Simulation summary

Compound; Symmetry; System; Method; Computed band-gap energy [eV]
trigonal ordered In₀.₂₅Ga₀.₂₅Al₀.₅N; P3m1; +2% biaxial (112̄0) strain at constant perpendicular cell length; GLLB-SC; 1.72